Simulation summary

Mg at the Σ9 (221)[1-10] symmetric tilt grain boundary in fcc Ir, 1.13 solute atoms per nm² | PBEsol (remark: the same calculation in r2SCAN missed its lab check) | E_seg at the most stable site (reference: most stable site in bulk Ir, negative = bound): -0.20 eV